First-principles data

## Mg₃AuZn₈ in Cm, no. 8, neutral gold on the zinc site (site 3 of 4), relative to the pure elements, supercell of 36 atoms
GGA-PBEsol results
defect formation energy: -0.81 eV

## EuCd₁₁ in I4₁/amd, no. 141, neutral helium in an interstitial position, 24-atom cell, Cd-rich growth conditions
r²SCAN results
remark: doubtful: it includes the strain energy of another functional's geometry
defect formation energy: 1.36 eV